[HSE06] Mg2HgN2 (space group C2/m, No. 12) (remark: doubtful): orientationally averaged effective hole mass (harmonic average) = 1.058 m₀
[HSE06] Cu2MnSiSe4 (space group I-42m, No. 121): mass density = 4.935 g cm⁻³, mean nearest-neighbour distance = 2.365 angstrom, unit-cell edge length a = 5.679 angstrom, c = 10.97 angstrom, average nearest-neighbor distance at the 4-coordinate Mn site = 2.582 angstrom
[PBEsol] SrCaZnTeO6 (space group Cm): average electron effective mass = 0.42 m₀
[PET-MAD-S 1.6 (machine-learned potential)] Cu2CdPbS2Se2 (space group C2, No. 5): cell volume per atom = 23.7 A^3/atom
[PBEsol] Cu2CdSiSe2Te2 (space group C2, No. 5): vt (polycrystal) = 2.045 km s⁻¹, Debye temperature from elastic constants = 235.1 K
[HSE06] Ti6Ga2O (space group P-3m1, No. 164): theoretical VBM–CBM gap = 0.00 eV
[HSE06] Mg2Y3Al (space group P-3m1), on the lattice of Mg2Y3In: electronic density of states near the Fermi level (within about 0.2 eV) = 0.696 states/eV per atom
[PBEsol] Zn2HfO4 (space group Cmmm, No. 65): theoretical VBM–CBM gap = 2.16 eV